Computed values

When BeBaSiO<sub>4</sub> (space group No. 173) is calculated with r2SCAN, the calculated band gap is 5.35 eV. When Cr<sub>3</sub>YB<sub>4</sub>S<sub>12</sub> (space group No. 155) is calculated with PBE, the volume is 18.4 Å³/atom. We ran r2SCAN+U on Cr<sub>2</sub>NbO<sub>6</sub> (chromium niobium oxide) (space group No. 12) and found that its energy of formation is -2.51 eV/atom. When Cu<sub>4</sub>GeO<sub>8</sub> (space group No. 216) is calculated with r2SCAN, the density is 5.52 g/cm³ and the cohesive energy is 4.04 eV/atom. We ran r2SCAN+rVV10 on BiTlP<sub>2</sub>S<sub>6</sub> (space group No. 4) and found that its density is 4.65 g/cm³, its energy above competing phases is -17 meV/atom and its cohesive energy is 3.48 eV/atom. When La<sub>2</sub>GeICl (space group No. 160) is calculated with r2SCAN+D4, the calculated band gap of a free layer is 0.69 eV. We ran r2SCAN on CsPbBiF6 (space group P-1) (no spin) and found that its energy of formation is -2.66 eV/atom. When Tl3PS4 (space group I-43m) is calculated with HSE06, the calculated least direct gap is 2.57 eV. When Tl3PS4 (Pnma) is measured, the band gap is 2.0 eV (from S K emission and absorption edges, error 0.2 eV, X-ray emission and absorption). When Ti<sub>2</sub>CsOTe<sub>2</sub> (space group No. 123) is calculated with time-dependent LDA, the main peak of electron energy loss by TDDFT is 18.6 eV. When Nb<sub>3</sub>Sb<sub>2</sub>Te<sub>5</sub> (space group No. 217) is calculated with PBE, the density is 7.92 g/cm³, the energy above competing phases is -9 meV/atom and the cohesive energy is 4.24 eV/atom. We ran r2SCAN+U on MnCdOF<sub>2</sub> (space group No. 9) and found that its energy of formation is -2.24 eV/atom. When KCo<sub>2</sub>As<sub>2</sub> (potassium cobalt arsenide) (space group No. 139) is calculated with r2SCAN+rVV10, the shear modulus is 38 GPa and the Young's modulus is 94 GPa. When AcSbTe (space group No. 62) is calculated with r2SCAN+rVV10, the cohesive energy is 4.52 eV/atom. We ran r2SCAN on LuMn5Bi6 (space group P-3m1) (remark: the magnetic order is undecided) and found that its net moment is 1.76 μB/atom. When Ti<sub>2</sub>Ni<sub>9</sub>Ge (titanium nickel germanide) (space group No. 166) is calculated with r2SCAN, the density is 8.55 g/cm³, the energy above competing phases is 49 meV/atom, the cohesive energy is 4.94 eV/atom and the states at Fermi level is 0.29 per eV per atom. We ran an optimally tuned hybrid with spin-orbit coupling on double perovskite TaLuBa<sub>2</sub>O<sub>6</sub> and found that its calculated band gap is 5.62 eV. We ran PBE on YbAgSb (space group Pnma) and found that its energy of formation is -0.65 eV/atom. When SiOS (space group P212121) is calculated with r2SCAN, the net moment is 0.00 μB/atom. We ran r2SCANh on ZnHfO3 (space group R3c) and found that its calculated least direct gap is 5.19 eV, its density is 8.44 g/cm³ and its energy above competing phases is 69 meV/atom. When Ba<sub>4</sub>Nb<sub>2</sub>O<sub>9</sub> (barium niobium oxide) (space group No. 150) is calculated with a learned potential, harmonic, on a structure that the potential relaxed and DFT didn't, the lowest optical phonon at Γ (negative if imaginary) by a learned potential is 50 cm⁻¹, the highest phonon at Γ without the LO shift by a learned potential is 818 cm⁻¹, the lowest phonon among the waves that double the cell (negative if imaginary) by a learned potential is -15 cm⁻¹ and the top of the phonon spectrum by a learned potential is 827 cm⁻¹. When SrMgGe (strontium magnesium germanide) (space group No. 62) is calculated with PBE, the volume is 26.2 Å³/atom. When RbScCl3 (space group P63/mmc) is calculated with PBE, the net moment is 0.04 μB/atom. We ran r2SCAN+rVV10 on GdAuSb (gadolinium gold antimonide) (space group No. 194) and found that its largest atomic moment is 7.09 μB, its magnetisation is 0.00 T, its size of the spin polarisation at Fermi level is 0.0 % and its lead of parallel spins over the best other order is -12 meV per magnetic atom. When LaCdIn intermetallic (space group No. 194) is calculated with r2SCAN, the volume is 28.0 Å³/atom.